AlAs₃GaIn (#156)
functional: DFT (PBE)
remark: doubtful: the gap is so narrow that the bands may be inverted
mean electron mass: 0.03 electron masses

AlAsLaP (#25)
functional: DFT (PBEsol)
remark: doubtful: the gap is so narrow that the bands may be inverted
mean electron mass: 0.56 electron masses

CaCo2Se4 (Fd-3m)
functional: PBEsol+U
mean electron mass: 0.47 electron masses

ordered SnS₀.₂₅Se₁.₇₅ (#6)
functional: r2SCAN+D3(BJ)
remark: doubtful
mean electron mass: 0.34 electron masses

CdMnSeTe (#160), [0001] axis strained uniaxially by +1%
functional: PBE+U
remark: not the ground state
mean electron mass: 0.08 electron masses

ordered W₀.₅Mo₀.₅S₂ (#187), [112̄0] axis strained uniaxially by -1%
functional: GFN1-xTB (tight binding)
remark: doubtful: it relaxed to a cell whose proportions differ from the given one's by over 8%
mean electron mass: 0.87 electron masses

BaSrHf2O6 (P4/mmm), +3.6% shear strain between [110] and [001]
functional: DFT (PBEsol)
mean electron mass: 0.46 electron masses

ordered InP₀.₇₅As₀.₂₅ (#8), +0.5% (001) biaxial strain
functional: r2SCAN meta-GGA
mean electron mass: 0.06 electron masses

KCaCO3F (P-6m2)
functional: r2SCAN meta-GGA
mean electron mass: 0.61 electron masses

ordered Sn₀.₂₅Ge₀.₅Si₀.₂₅O₂ (#71), +4.5% strain along [001], no Poisson relaxation
functional: PBE+D3
mean electron mass: 0.23 electron masses

GeLi₂S₄Sr (#121), +1.6% (001) biaxial strain
functional: DFT-LDA
mean electron mass: 0.41 electron masses

La₅O₉Y (#156)
functional: r2SCAN meta-GGA
remark: doubtful
mean electron mass: 1.43 electron masses

PbSSeZn (#156)
functional: AM05
mean electron mass: 0.60 electron masses

CO₆Si₂ (#5)
functional: DFT-LDA
mean electron mass: 0.54 electron masses

Al₂N₅Sc₂Y (#166)
functional: WC
mean electron mass: 0.30 electron masses

ordered PbSe₀.₅Te₀.₅ (#123)
functional: DFT (PBE)
remark: doubtful: the gap is so narrow that the bands may be inverted
mean electron mass: 0.13 electron masses

ordered AlP₀.₅As₀.₅ (#160)
functional: PBE+D3(BJ)
mean electron mass: 0.33 electron masses

ordered Hf₀.₅Zr₀.₅GeO₄ (#12)
functional: vdW-DF2
remark: doubtful
mean electron mass: 1.07 electron masses

Cd₂IP, two-dimensional structure
functional: DFT (PBE)
mean electron mass: 0.12 electron masses

Ga2AlP2As (P3m1)
functional: WC
mean electron mass: 0.09 electron masses

HfO₅W (#107)
functional: DFT-LDA
mean electron mass: 0.43 electron masses

ordered Hf₀.₇₅Ti₀.₂₅O₂ (#25)
functional: DFT (PBE)
remark: doubtful
mean electron mass: 3.57 electron masses

ordered Cd₀.₅Zn₀.₅O (#156)
functional: SCAN
mean electron mass: 0.08 electron masses

Sn2S3Se (Pm)
functional: r2SCAN+rVV10
remark: doubtful
mean electron mass: 0.49 electron masses

rock-salt BaO (#225)
functional: DFT (PBE)
mean electron mass: 0.49 electron masses
measured: BaO (phase not stated): electron mass = 0.59 m_e (600 K, Hall mobility)

Y3Ga2Al3N8 (Pm), on the lattice of In3Ga2Al3N8
functional: DFT (PBEsol)
mean electron mass: 0.30 electron masses

F₄H₄NSc (#140), under 6 GPa
functional: DFT-LDA
remark: doubtful
mean electron mass: 0.56 electron masses

cubic NaO₃Ta (#221)
functional: DFT-LDA
remark: doubtful
mean electron mass: 0.38 electron masses

Ge₂In₂O₅ (#164)
functional: rev-vdW-DF2
mean electron mass: 0.18 electron masses

ordered W₀.₅Mo₀.₅O₂ (#8), under 1 GPa
functional: r2SCAN+rVV10
remark: doubtful
mean electron mass: 0.64 electron masses

W3MoO12 (P4)
functional: r2SCAN meta-GGA
mean electron mass: 0.28 electron masses

GePb₂Se₃ (#156), ordered P3m1 structure with 33% unlike-atom pairs
functional: DFT (PBE)
remark: doubtful: the cells may differ in a second way, such as a distortion that only some of them made, so their differences needn't come from the stated change
mean electron mass: 0.16 electron masses